We ran DD-PBE0 on HSE06 geometries on a defect pair of N replacing O and an interstitial H atom in monoclinic ZrO2 (charge -1, spin 1/2, on the O site with 3 Zr at a mean 2.09 Å, about C1 symmetry, nucleus: Zr with 7 O at 2.03 to 2.30 Å, 3.97 Å from the atom with the most spin) (remark: not checked against measurements; this charge is never the stable one) and found that its quadrupolar coupling constant of ⁹¹Zr is -28.5 MHz.